Computed values

Formula; Symmetry; Functional; Surface energy [J/m²]
RbNb3Se3(001) surface; #11; r2SCAN meta-GGA; 0.16